Computed values

low-density amorphous structure of InGaZnO4 at 5.53 grams per cubic centimetre, O atom (bonded to 3 Ga; 2.78 Å from the defect) at an O vacancy (charge 0; the missing O was bonded to 1 Ga and 3 Zn; nearest metals Zn at 1.7 Å, Ga at 1.8 Å, Zn at 2.2 Å, Zn at 3.3 Å and Zn at 3.5 Å) by HSE06 on r2SCAN geometries (remark: such values missed their lab check; a learned potential made the glass) → quadrupole coupling C_Q of ¹⁷O 4.83 MHz